1. CuSc2AsS2 in I-4m2: r2SCAN+D3(BJ)+SOC hole mass (harmonic mean over directions) 1.285 m_e